formula, space group, system, theory, remark, result
A15 V3Pd, No. 223, -, PET-OMat-S (machine-learned potential), -, G_VRH 71.09 GPa; Hill-averaged Young's modulus 189.0 GPa; elastic tensor component C11 333.8 GPa; elastic tensor component C12 109.7 GPa; elastic tensor component C44 51.98 GPa; Poisson's ratio (Voigt–Reuss–Hill average) 0.329
Ba4BiO6, R-3c, -, MACE-MPA-0 (machine-learned potential), -, elastic tensor component C44 31.09 GPa; Poisson's ratio (Voigt–Reuss–Hill average) 0.308; aggregate compressional wave velocity VP 4.035 km s⁻¹; isotropic aggregate VS 2.124 km s⁻¹; θD^el 261.3 K
Sr2CaO2I2, C2/m, -, r2SCAN-L, -, theoretical smallest valence-to-conduction band gap at the same k-point 3.464 eV
intermetallic Ru4Cu3Al3, No. 8, +0.8% equibiaxial strain in (001), PBEsol, -, density of states within about 0.2 eV of the Fermi energy 0.868 states/eV per atom; strain-induced change in total energy 1.042 meV per atom; mean in-plane stress (negative in compression) 1.724 GPa
intermetallic RuFeCoGa, No. 129, -, r2SCAN, -, theoretical VBM–CBM gap 0.00 eV
intermetallic Fe3Pt2Pd3, No. 115, lattice parameters set to Fe3Pt2Ni3 values, revTPSS, -, density of states within about 0.2 eV of the Fermi energy 0.814 states/eV per atom; spin polarization P close to the Fermi level -36.58 %; largest local magnetic moment (spin contribution) 2.909 μ_B
Sn3Pb3STe5, No. 8, -2.4% equibiaxial strain in (001), r2SCAN, -, volume 32.1 Å³ per atom
intermetallic HfSn2, No. 181, -, PBEsol, -, volume 21.7 Å³ per atom
HfNi4S4 (hafnium nickel sulfide), No. 121, +0.5% equibiaxial strain in (110), r2SCAN, -, volume 16.5 Å³ per atom
Sc2FeC2 (scandium iron carbide), No. 12, -, LAK, -, density of states within about 0.2 eV of the Fermi energy 0.405 states/eV per atom; spin polarization P close to the Fermi level -18.04 %; largest local magnetic moment (spin contribution) 2.209 μ_B
intermetallic Hf5Ru, No. 123, -, PBEsol+DMFT, -, maximum long-time d-shell magnetic moment in the paramagnetic phase 0.066 μ_B; maximum equal-time d-shell moment 1.462 μ_B; effective mass enhancement 1.012
MgLa2GeO6, R-3, -3% biaxial strain in the (0001) plane, HSE06, -, volume 11.2 Å³ per atom
ordered W0.5Mo0.5IrCo2, No. 38, -, SevenNet-0 (machine-learned potential), -, volume 12.8 Å³ per atom
Mg2ZnAs2 (magnesium zinc arsenide), No. 72, -, LDA, -, theoretical VBM–CBM gap 0.00 eV
Sr4CrFeO6, C2/m, +1.6% uniaxial strain along [001], HSE06, -, theoretical smallest valence-to-conduction band gap at the same k-point 1.828 eV; largest local magnetic moment (spin contribution) 3.600 μ_B
VPtGe (vanadium platinum germanide), No. 11, -, HSE06, -, theoretical VBM–CBM gap 0.00 eV
intermetallic Mn7Fe, No. 139, -, PBEsol, -, D_calc 8.681 g/cm^3; avg. NN distance rNN 2.450 Å; unit cell dimension a 3.498 Å; c-axis lattice parameter 13.77 Å; average distance from the Fe site to its 12 nearest neighbors 2.459 Å
ordered Al0.75Ga0.25SF, No. 156, -, r2SCAN+D3(BJ), -, K0 36 GPa
ZnAl3AsTe4, P1, -, PBEsol, -, mh* (harmonic average over directions) 0.280 m₀
HfTi3Se8, C2/m, -0.75% biaxial strain in the (001) plane, PBEsol, -, volume 21.3 Å³ per atom
intermetallic PuIn3, No. 221, -, HSE12s, not the ground state, volume 25.2 Å³ per atom
CdSbO2F, No. 11, -, rev-vdW-DF2, -, mh* (harmonic average over directions) 0.927 m₀
Ag2GeSSe2, No. 36, -, rVV10, -, density of states within about 0.4 eV of the Fermi energy 0.117 states/eV per atom
Mn5Ni, Amm2, -, LDA, -, density of states within about 0.2 eV of the Fermi energy 1.297 states/eV per atom